formula; symmetry; theory; ΔHf [eV/atom]
La₃Sn₄; Cmcm; r2SCAN meta-GGA; -0.86